Simulation summary

At the rVV10 level, the Vac(Pt)^0 defect (site 4 of 4) in Pt4SSe4Te3 (Pm) (24 atoms per supercell) shows a density of states within about 0.4 eV of the Fermi energy of 0.429 states/eV per atom.
At the rVV10 level, Mo3TaS4Te4 (Pm) shows a density of states within about 0.4 eV of the Fermi energy of 0.328 states/eV per atom.
At the r²SCAN+rVV10 level, ScMg7 (I4/mmm) shows a density of states within about 0.4 eV of the Fermi energy of 0.508 states/eV per atom.
At the GGA-PBEsol level, the Br(Ge) defect in diamond-cubic Ge (Fd-3m) (1 in every 54 substituted) shows a density of states within about 0.4 eV of the Fermi energy of 0.134 states/eV per atom.
According to r²SCAN, the Ag(In) defect in InPd2Zr3 (P4/mmm) (1 in every 4 substituted) has a density of states within about 0.4 eV of the Fermi energy of 0.928 states/eV per atom.
According to OFR2, a neutral Se vacancy (site 3 of 3) in Ta2W2S5Se3 (P3m1) (36-atom cell) has a density of states within about 0.4 eV of the Fermi energy of 0.302 states/eV per atom.
At the GGA-PBEsol level, PtPd2Tl (P4/mmm) shows a density of states within about 0.4 eV of the Fermi energy of 0.817 states/eV per atom.
At the HISS level, the Ge(Ni)^0 defect (site 2 of 3) in SnNi4Y2Ge3 (P-4m2) (30 atoms per supercell) shows a density of states within about 0.4 eV of the Fermi energy of 0.315 states/eV per atom.
At the HISS level, Zr3Hf (Pmm2) shows a density of states within about 0.4 eV of the Fermi energy of 0.597 states/eV per atom.
At the r²SCAN+SOC level, the Ru(Os) defect in CsCl-type OsSi (1 in every 16 substituted) shows a density of states within about 0.4 eV of the Fermi energy of 0.125 states/eV per atom.
According to GGA-PBEsol, SnScO2 (R-3m) has a density of states within about 0.4 eV of the Fermi energy of 0.123 states/eV per atom.
At the r²SCAN level, the Hf(Ca) defect in Sn6MgCa (P4/mmm) (1 in every 4 substituted) shows a density of states within about 0.4 eV of the Fermi energy of 0.426 states/eV per atom.
According to OFR2, the Vac(Pd)^0 defect in GaZnPd2Sr (I-4m2) (25 atoms per supercell) has a density of states within about 0.4 eV of the Fermi energy of 0.449 states/eV per atom.
According to r²SCAN+SOC, a neutral Si vacancy in Y6Si2SbTe3 (P-1) (36-atom cell) has a density of states within about 0.4 eV of the Fermi energy of 0.315 states/eV per atom.
At the WC level, Co substituting for Cu in MoCuAl4 (P4/mmm) (1 in 4) shows a density of states within about 0.4 eV of the Fermi energy of 0.554 states/eV per atom.
At the LDA level, the Vac(Zr)^0 defect (next to 1 N) in Nb2Zr2CN (P4mm) (24 atoms per supercell) shows a density of states within about 0.4 eV of the Fermi energy of 0.778 states/eV per atom.
According to optB88-vdW, the Cd(Sb) defect (5-fold site) in InRh4Ca2Sb3 (C222) (1 in every 9 substituted) has a density of states within about 0.4 eV of the Fermi energy of 0.586 states/eV per atom.
At the MS-B86bl level, the Vac(C)^0 defect in Sc3C2Sb (P63/mmc) (36 atoms per supercell) shows a density of states within about 0.4 eV of the Fermi energy of 0.359 states/eV per atom.
At the GGA-PBEsol level, the Vac(Ca)^0 defect in AuCaBa2 (P4/mmm) (32 atoms per supercell) shows a density of states within about 0.4 eV of the Fermi energy of 1.049 states/eV per atom.
According to HSE, the Se(i)^0 defect in GaCr2Se4 (Fd-3m) (28 atoms per supercell) has a density of states within about 0.4 eV of the Fermi energy of 0.230 states/eV per atom, a degree of spin polarisation around EF of 38.18 %, a total spin moment per cell of 25.86 μB and a maximum site-projected spin moment of 3.402 μB.
According to HSE, the Ge(Ga) defect in AlGaLa (P63/mmc) (1 in every 8 substituted) has a density of states within about 0.4 eV of the Fermi energy of 0.425 states/eV per atom.
According to WC, Ca2Ag5Zn2 (P4/mmm) has a density of states within about 0.4 eV of the Fermi energy of 0.384 states/eV per atom.
At the SCAN level, the C(i)^0 defect in AlPt9Ta2 (P4/mmm) (24 atoms per supercell) shows a density of states within about 0.4 eV of the Fermi energy of 0.445 states/eV per atom.
At the TM level, MnCr2V (I4/mmm) shows a density of states within about 0.4 eV of the Fermi energy of 0.714 states/eV per atom.